Simulation summary

[DFT (r2SCAN)] silicon, Bi_{Si}–N_{i} complex, defect charge +1, Cs point symmetry: average N–Si bond length (3 bonds of the defect N, 64-site supercell, single k-point) = 1.733 angstrom, total spin magnetic moment = 1 μB
[RPBE at r2SCAN's lattice] beta-silicon nitride, N_{i} defect, charge state -3, C_3h symmetry: ⟨d(N–Si)⟩ over 3 Si neighbors of the defect N = 1.758 angstrom
[PBEsol at r2SCAN's lattice] 4H-silicon carbide, Cl_{C}–N_{C} complex, 4H, q = 0, C1 defect symmetry (remark: the structure may be metastable in r2SCAN): ⟨d(N–Si)⟩ over 3 Si neighbors of the defect N = 1.763 angstrom